| formula | case | theory | remark | Zr 3d5/2 XPS peak position on a binding-energy scale zeroed at the adsorbate-free surface's vacuum level and calibrated with one measured line [eV] |
|---|---|---|---|---|
| bare monoclinic ZrO2(-111) | surface Zr atom (bonded to 6 O, and to Cl of the adsorbate; 1.4 Å below the adsorbate-free surface's top heavy atom; one of 4 alike) beside intact adsorbed HfCl4, coverage 0.75 per nm² | PBEsol ΔSCF on r2SCAN+rVV10 geometries | its lab check passed, but had no case like this; partly dissociated, with a bond stretched by over 18%; its calibration, in a metal, may not carry over; less sure for a transition metal in a compound | 186.41 |
| amorphous SiO2 with 4.1 Si-CH3 per nm² | Zr atom (in a molecule with no bond to the surface; bonded to 4 N) of intact adsorbed Zr(NMe2)4, coverage 0.69 per nm² | PBEsol ΔSCF on r2SCAN+rVV10 geometries | its lab check passed, but had no case like this; one small patch, and a learned potential made the glass; its calibration, in a metal, may not carry over; less sure for a transition metal in a compound | 184.23 |
| bare α-Al2O3(0001) | Zr atom (bonded to 3 N and C, and to 3 O of the surface) of intact adsorbed ZrCp(NMe2)3, coverage 0.73 per nm² | r2SCAN ΔSCF on r2SCAN+rVV10 geometries | its lab check passed, but had no case like this; partly dissociated, with a bond stretched by over 18%; its calibration, in a metal, may not carry over; at best metastable, as a reacted form is lower; less sure for a transition metal in a compound | 186.78 |
| β-Si3N4(0001) with 6.0 NH2 and 6.0 NH per nm² | Zr atom (in Cl2H2NZr; bonded to N and 2 Cl, and to 4 N of the surface) of the adsorbed product of the step N-ZrCl3* + NH3 → N-ZrCl2(NH2)* + HCl (earlier: ZrCl4 binds at N-H and loses Cl as HCl), coverage 0.67 per nm² | r2SCAN ΔSCF on r2SCAN+rVV10 geometries | its lab check passed, but had no case like this; its calibration, in a metal, may not carry over; the product may have lower forms; less sure for a transition metal in a compound | 184.97 |